According to r2SCAN+U, MoVO5F (Pc) has a total magnetic moment per atom of 0.00 μB per atom.

According to r2SCAN+U, CrMoSiO6 (P42nm) has a total magnetic moment per atom of 0.00 μB per atom.